First-principles data

Q: What does rVV10 give for Hf$_2$WS$_2$Se$_4$ (C2, No. 5)?
A: The formation energy from the elements is -0.99 eV atom⁻¹.

Q: What does rev-vdW-DF2 give for AuGeSb (P3m1)?
A: The DOS within ~0.4 eV of E$_F$ is 0.459 states/eV per atom.